Calculated properties

Si_Hf in TiN(111)/o-Hf0.5Zr0.5O2/TiN(111) (O excess of 5.6 nm⁻²), 2.0 Å from the electrode's outermost atomic layer at interface 1, bonded to 7 O, 6.3×10¹³ cm⁻²
functional: r²SCAN
remark: one site in one model; the defect moves or rebonds away from this site
number of Bader electrons that the electrode gains from the defect: -0.59
length of the Si atom's shortest bond, to O: 1.66 Å
Bader charge of the Si atom: 0.82 e

O site occupied by F in a stack of amorphous HfO2 between two TiN(001) contacts, d = 2.0 Å from the electrode's outermost plane, interface 1, 2 Hf + 1 Ti coordination, 8.6×10¹³ cm^-2
functional: r²SCAN
remark: one site in one model
number of Bader electrons that the electrode gains from the defect: 0.46
length of the F atom's shortest bond, to Hf: 2.14 Å
Bader charge of the F atom: -0.81 e

an O vacancy in a stack of amorphous Al2O3 between TiN(001) electrodes with 5.2 more O per nm², 3.9 Å from the electrode's outer plane at interface 1, in the amorphous Al2O3, at a site bonded to 3 Al, 8.6×10¹³ per cm²
functional: HSE06
remark: one site in one model
number of Bader electrons that the electrode gains from the defect: 0.87
shortest distance across the vacancy, Al-Al: 3.21 Å

oxygen vacancy in TaN(001)/a-HfO2/TaN(001) stack with oxygen content raised by 4.8 atoms per nm², d = 2.0 Å from the electrode's outermost plane, interface 1, 2 Hf + 1 Ta coordination, 8.0×10¹³ cm^-2
functional: PBEsol
remark: one site in one model; includes another atom's leaving its site; only metastable here
number of Bader electrons that the electrode gains from the defect: 1.10

Ti_Al in a-Al2O3 between molybdenum electrodes with (110) surfaces, 2.6 Å from the electrode's outermost atomic layer at interface 1, bonded to 4 O, 8.9×10¹³ cm⁻²
functional: PBEsol
remark: one site in one model
number of Bader electrons that the electrode gains from the defect: 0.24
Bader charge of the Ti atom: 1.94 e

Al on Hf's site in a stack of amorphous HfO2 between Pt(111) electrodes, 3.1 Å from the electrode's outer plane at interface 1, in the amorphous HfO2, at a site bonded to 6 O, 9.9×10¹³ per cm²
functional: r²SCAN
remark: one site in one model
number of Bader electrons that the electrode gains from the defect: -0.41
length of the Al atom's shortest bond, to O: 1.84 Å
Bader charge of the Al atom: 2.60 e

Al on Hf's site in a stack of monoclinic HfO2(001) between Ti3AlC(001) electrodes, 2.8 Å from the electrode's outermost atomic layer at interface 1, bonded to 6 O, 7.5×10¹³ cm⁻²
functional: LAK
remark: one site in one model
number of Bader electrons that the electrode gains from the defect: -0.13
Bader charge of the Al atom: 2.58 e

an O vacancy in a stack of amorphous HfO2 between W(110) electrodes with 6.2 more O per nm², 5.7 Å from the electrode's outer plane at interface 1, in the amorphous HfO2, at a site bonded to 4 Hf, 8.8×10¹³ per cm²
functional: r²SCAN
remark: one site in one model; includes another atom's leaving its site
number of Bader electrons that the electrode gains from the defect: 0.80
shortest distance across the vacancy, Hf-Hf: 3.68 Å

interstitial F in a stack of monoclinic ZrO2(010) between TiN(001) electrodes with 5.5 extra O per nm², 2.1 angstrom from the electrode's outer atomic plane at interface no. 1, 9.2×10¹³ per square centimetre
functional: PBEsol
remark: one site in one model
number of Bader electrons that the electrode gains from the defect: -0.64
Bader charge of the F atom: -0.75 e

O interstitial in an electrode/dielectric/electrode stack of (001)-oriented monoclinic HfO2 between TaC(001), 2.1 angstrom from the electrode's outer atomic plane at interface no. 2, 7.5×10¹³ per square centimetre
functional: HSE06
remark: one site in one model
number of Bader electrons that the electrode gains from the defect: -0.71
Bader charge of the O atom: -1.34 e

Si on Zr's site in a stack of orthorhombic Hf0.5Zr0.5O2 between W(001) electrodes with 6.0 more O per nm², in Hf0.5Zr0.5O2 (orthorhombic), d = 3.5 Å from the electrode surface plane at interface 1, site coordinated to 7 O, 7.5×10¹³ defects per cm²
functional: LAK
remark: one site in one model; the defect moves or rebonds away from this site
number of Bader electrons that the electrode gains from the defect: -0.05
Bader charge of the Si atom: 3.33 e

N_O in a-Al2O3 between tungsten electrodes with (110) surfaces, d = 1.4 Å from the electrode's outermost plane, interface 1, 1 Al + 3 W coordination, 8.8×10¹³ cm^-2
functional: HSE06
remark: one site in one model; unstable Bader basins
number of Bader electrons that the electrode gains from the defect: -0.26
Bader charge of the N atom: -1.77 e

oxygen vacancy in a stack of a-Ta2O5 between two TiN(001) electrodes, d = 2.1 Å from the electrode's outermost plane, interface 2, 2 Ta + 1 Ti coordination, 8.6×10¹³ cm^-2
functional: PBEsol
remark: one site in one model
number of Bader electrons that the electrode gains from the defect: 0.39

interstitial N in a stack of amorphous HfO2 and amorphous SiO2 between TiN(001) electrodes with 1.7 more O per nm², 2.1 Å from the electrode's outer plane at interface 1 (with the amorphous HfO2), 8.6×10¹³ per cm²
functional: r²SCAN
remark: one site in one model; the defect moves or rebonds away from this site
number of Bader electrons that the electrode gains from the defect: -1.29
length of the N atom's shortest bond, to Ti: 1.88 Å
Bader charge of the N atom: -1.62 e

F on O's site in a stack of amorphous Al2O3 between TaN(001) electrodes, 2.0 Å from the electrode's outer plane at interface 1, at a site bonded to 2 Al + 1 Ta, 8.0×10¹³ per cm²
functional: r²SCAN
remark: one site in one model
number of Bader electrons that the electrode gains from the defect: 0.56
length of the F atom's shortest bond, to Al: 1.78 Å
Bader charge of the F atom: -0.91 e

interstitial H in a stack of monoclinic HfO2(010) between Mo(110) electrodes with 5.6 more O per nm², 1.6 angstrom from the electrode's outer atomic plane at interface no. 1, 9.4×10¹³ per square centimetre
functional: PBEsol
remark: one site in one model
number of Bader electrons that the electrode gains from the defect: -0.26
Bader charge of the H atom: -0.45 e

extra H atom at an interstitial site in an Pt(111)/a-SiO2/Pt(111) sandwich, 1.7 angstrom from the electrode's outer atomic plane at interface no. 1, 9.9×10¹³ per square centimetre
functional: r²SCAN
remark: one site in one model
number of Bader electrons that the electrode gains from the defect: 0.02
length of the H atom's shortest bond, to Pt: 1.54 Å
Bader charge of the H atom: 0.03 e